First-principles data

At the LDA level, SbTaC2 (R3m) shows a lowest optical phonon at the zone centre (negative if imaginary) of 72.65 cm⁻¹.